Compound, Space group, Case, Theory, Remark, Result
ditantalum nitride, P-31m, "O at a vacancy trap on the Ta sublattice, O with 5 Ta and 2 N neighbors, including Ta vacancy formation, chemical potentials from gaseous O2 for O and the pure element for Ta", RPBE on rescaled r²SCAN geometries, not checked against measurements, solution energy (without zero-point energy) -0.39 eV; solution energy (with zero-point energy from r2SCAN) -0.35 eV
the gas-phase reaction GeCl2(PH3) → GeCl2 + PH3, -, -, a collision-limit estimate on ωB97M(2)//PBE0-D3(BJ), not checked against measurements, log10 of an upper bound on the high-pressure rate constant in s⁻¹ (200 °C) 12.9
the reaction CH3OH* + Cl* → CH3O* + HCl* on Ir(111), -, -, harmonic transition-state theory on r²SCAN+rVV10//rev-vdW-DF2, the same calculation in rev-vdW-DF2 missed its lab check on barriers, "log10 of the forward rate constant in s⁻¹ (200 °C, per site at unit coverages) -1.4; log10 of the forward rate constant in s⁻¹ (300 °C, per site at unit coverages) 1.2; log10 of the forward rate constant in s⁻¹ (400 °C, per site at unit coverages) 3.0; log10 of the backward rate constant in s⁻¹ (300 °C, per site at unit coverages) 11.6"
gas-phase DEA reaction MoF3Cl + e⁻ → MoF2Cl⁻ + F, -, -, r²SCAN-D4//ωB97X-D3(BJ), not checked against measurements, thermochemical threshold energy at 0 K 3.18 eV
the reaction CH3NH2* → CH2NH2* + H* on Co/Si-terminated CoSi(100), -, -, harmonic transition-state theory on optB88-vdW//rev-vdW-DF2, the same calculation in rev-vdW-DF2 missed its lab check on barriers, "log10 of the forward rate constant in s⁻¹ (200 °C) 1.2; log10 of the forward rate constant in s⁻¹ (300 °C) 3.1; log10 of the forward rate constant in s⁻¹ (400 °C) 4.4; log10 of the backward rate constant in s⁻¹ (300 °C, per site at unit coverages) 6.8; log10 of the reaction probability per collision from the gas (300 °C) -1.8"
the reaction MoOCl4* → MoOCl3* + Cl* on Mo(110) precovered with 14.3 Zn per nm², -, 1.12 nm² cell, r²SCAN+rVV10//rev-vdW-DF2, the same calculation in rev-vdW-DF2 missed its lab check on clean surfaces' barriers; DFT didn't follow the whole path; it binds differently on the clean surface; the clean surface's value is doubtful, "energy of the transition state less that on the clean surface, both relative to the gas 3.98 eV"
5-layer stack of WSe2 in AbA BcB CbC AcA CbC stacking, -, "atomic planes listed from the bottom, A/B/C for anions and a/b/c for cations", rev-vdW-DF2, not checked against measurements, theoretical band gap 1.05 eV
Si(100)-(2×1):F with one F per dimer atom, -, "etch step (*Si)SnF3 + HF(g) → *SiH + SnF4(g) (HF breaking the last Sn-Si back bond; once the site has reacted with 2 F2; Sn in place of the reacting Si atom), 1.18 nm² supercell", transition-state theory on HSE06-D3(BJ)//r²SCAN+rVV10, r2SCAN+rVV10 missed its lab check on barriers, "log10 of the rate of crossing the barrier in s⁻¹ (from the gas at 1 Torr, per free site, 25 °C) -25.0; log10 of the rate of crossing the barrier in s⁻¹ (from the gas at 1 Torr, per free site, 250 °C) -13.2; log10 of the rate of crossing the barrier in s⁻¹ (from the gas at 1 Torr, per free site, 600 °C) -6.7; log10 of the rate constant of crossing the barrier in s⁻¹ (from the adsorbed state, 25 °C) -20.2; log10 of the rate constant of crossing the barrier in s⁻¹ (from the adsorbed state, 250 °C) -6.2; log10 of the rate constant of crossing the barrier in s⁻¹ (from the adsorbed state, 600 °C) 1.3"
Rh(CH2CHCHCH2)Cp adsorbed on Rh(211), -, -, optB88-vdW//rev-vdW-DF2, the same calculation in rev-vdW-DF2 missed its lab check on binding energies, harmonic free energy of adsorption at 10 Pa (200 °C) -2.52 eV; harmonic free energy of adsorption at 10 Pa (300 °C) -2.24 eV; harmonic free energy of adsorption at 10 Pa (400 °C) -1.96 eV
CH3N(CH)CH3* dissociation to CH3N(C)CH3* + H* on the CoAl(110) surface exposing both Al and Co, -, -, RPBE//rev-vdW-DF2, not checked against measurements, reaction energy (each species adsorbed separately) -1.29 eV
MoH, P63/mmc, -, rev-vdW-DF2, -, volume 8.7 Å³/atom
non-crystalline InGaZnO4 formed by cooling at 3 kelvin per picosecond, -, "O atom (bonded to 2 In, 1 Ga and 1 Zn; 3.75 Å from the defect) at interstitial H (charge -1; as a hydroxyl; nearest metals In at 2.3 Å, Ga at 2.5 Å, In at 2.5 Å, Ga at 2.8 Å and Zn at 3.0 Å)", HSE06 on r²SCAN geometries, "such values missed their lab check; a learned potential made the glass; metals trap two of the electrons, and in HSE06 such forms are almost never as stable as charge +1", quadrupole coupling C_Q of ¹⁷O -3.77 MHz